HSE06 hybrid DFT predicts that C on B's site next to a vacancy of N in h-BN (space group P63/mmc) (at the measured lattice, charge +1, spin 1/2, about C2v symmetry, nucleus: N with 3 B at 1.42 to 1.45 Å, 4.03 Å from the atom with the most spin, mean of 2 alike) has a principal ¹⁴N hyperfine value (smallest in size) of 8.78 MHz, a principal ¹⁴N hyperfine value (middle in size) of 9.38 MHz, a principal ¹⁴N hyperfine value (largest in size) of 13.6 MHz and a core-polarization part of the isotropic ¹⁴N hyperfine coupling of -0.85 MHz.
HSE06 hybrid DFT predicts that a germanium–titanium defect pair ($\mathrm{Ge_{Al}}$–$\mathrm{Ti_{Al}}$) in AlN (aluminium nitride) (charge +1, spin 1/2, about Cs symmetry, nucleus: N with 3 Al at 1.85 to 1.89 Å and 1 Ti at 2.03 Å, 2.03 Å from the atom with the most spin) has a principal ¹⁴N hyperfine value (smallest in size) of 1.05 MHz, a principal ¹⁴N hyperfine value (middle in size) of -3.15 MHz, a principal ¹⁴N hyperfine value (largest in size) of -3.65 MHz and a core-polarization part of the isotropic ¹⁴N hyperfine coupling of -0.59 MHz.